Simulation summary

Q: What does r²SCAN (our DFT code, on a learned potential's structure, transmission mesh ang: 180) give for a (10-11) grain boundary in ruthenium doped interstitially with sulfur at position 2?
A: The specific grain boundary resistance is 0.6989 fΩ m².

Q: What does HSE06+SOC give for Sb for Ge in plane 2 (site 4, with 3 Ge and 1 Si as neighbours) at a contact of amorphous Ti0.33(Si,Ge)0.67 on Si0.5Ge0.5, sample 1?
A: The energy of segregation from the bulk is -0.771 eV and the Φ<sub>Bn</sub> shift is -0.611 eV.

Q: What does r²SCAN (VASP, relaxed) give for As for Si in the film (site 7, with 5 Ti and 3 Si as neighbours) at a contact of amorphous Ti0.50Si0.50 on Si, sample 11?
A: The energy of segregation from the bulk is -0.467 eV, the Φ<sub>Bn</sub> shift is 0.000963 eV and the ΔV on dopant incorporation is 0.918 Å^3.

Q: What does DFT-r2SCAN give for the Si/amorphous Ti<sub>0.50</sub>Si<sub>0.50</sub> interface (sample 10) with Sb in place of Si at site 2 of layer 1 (neighboring atoms: 2 Ti and 2 Si)?
A: The ΔV on dopant incorporation is 4.29 Å^3, the energy remaining after the dopant is removed is 0.0011 eV and the magnitude of the irreversible volume change left after dopant removal is 0.074 Å^3.

Task: estimate the PET-MAD (a learned potential) result for O/V(110) after exposure to 3 L of O<sub>2</sub> at 250 K.
Answer: differential E<sub>ads</sub>(O) at final coverage -5.33 eV and average E<sub>ads</sub> of O -6.00 eV

Task: estimate the DFT-r2SCAN result for boron in place of germanium at site 11, coordinated to 6 Ti and 2 Si, inside the amorphous Ti<sub>0.50</sub>(Si,Ge)0.50 layer contacting the Si<sub>0.5</sub>Ge<sub>0.5</sub> substrate (sample 10).
Answer: ΔV on dopant incorporation -10.8 Å^3, energy remaining after the dopant is removed 0.25 eV and magnitude of the irreversible volume change left after dopant removal 2.4 Å^3

Task: estimate the LDA (CP2K, on a learned potential's structure, transmission mesh ang: 150) result for the second structure of the Σ = 19 (116) molybdenum grain boundary with a monovacancy at the spacious site in a cell enlarged 2-fold.
Answer: specific grain boundary resistance 0.9051 fΩ m²

Task: estimate the LDA (CP2K, on a learned potential's structure) result for a Σ3(112) W GB with P inserted in cavity 1.
Answer: specific grain boundary resistance 1.281 fΩ m²

Q: What does HSE06 (VASP, on relaxed structures) give for F hopping along Si³⁺-O-Si³⁺ at a Si(110)/SiO2 interface, model D (across 13: Si-O-Si 137°)?
A: The form. energy w.r.t. the atom in c-Si is -2.17 eV and the site energy difference (final site minus initial site) is 0.274 eV.

Task: estimate the r²SCAN (VASP, relaxed, force limit: 0.01, spin orbit: False) result for Sn_Si at the a-Ni<sub>0.50</sub>Si<sub>0.50</sub>/Si contact (plane 4, site 1, 4 Si neighbours, sample 2).
Answer: energy of segregation from the bulk 0.172 eV, Φ<sub>Bn</sub> shift -0.0342 eV and ΔV on dopant incorporation 7.61 Å^3

Task: estimate the r²SCAN (our DFT code, unrelaxed) result for B_Si at the a-Ti<sub>0.50</sub>Si<sub>0.50</sub>/Si contact (plane 3, site 2, 4 Si neighbours, sample 10).
Answer: energy of segregation from the bulk -0.453 eV and Φ<sub>Bn</sub> shift 0.580 eV

Q: What does PET-MAD (a learned potential) give for a Σ3 (111) twin boundary in tungsten with sulfur replacing the host atom at the crowded site?
A: The segregation energy per defect is -3.09 eV and the excess volume ΔV/A is 0.907 Å.

Q: What does r²SCAN (VASP, relaxed) give for In in a void of the film (site 1, with 7 Ge as neighbours) at a contact of amorphous Ti0.50Ge0.50 on Ge, sample 4?
A: The energy of segregation from the bulk is -0.0522 eV, the Φ<sub>Bn</sub> shift is -0.214 eV and the ΔV on dopant incorporation is 5.88 Å^3.

Q: What does PET-MAD (a learned potential) give for Ga hopping along Se(for Si⁰)-Si²⁺-O at a Si(001)/SiO2 interface, model B (entry 27: Si-Si 2.36 Å, Si-O-Si 143°)?
A: The site energy difference (final site minus initial site) is 1.37 eV and the migration barrier E<sub>m</sub> is 1.59 eV.

Q: What does DFT-r2SCAN give for a Σ17(530) grain boundary in W with F in hole 1 and S in hole 3 and its tight atom taken out?
A: The segregation energy per defect is -3.26 eV, the grain boundary energy per unit area is -0.668 J m-2 and the excess volume ΔV/A is 1.31 Å.

Task: estimate the PET-MAD (a learned potential) result for oxygen adsorbed on a single atomic layer of aluminum over copper on niobium (110) subjected to +1.7% strain.
Answer: adsorption energy of oxygen at a coverage of 1/4 ML -5.19 eV, O adsorption energy (θ = 1/4 → 1/2 ML) -5.44 eV, differential O adsorption energy from 1/2 to 1 ML -5.85 eV and frequency of the oxygen vibration normal to the surface at 1/4 ML coverage 306 cm^-1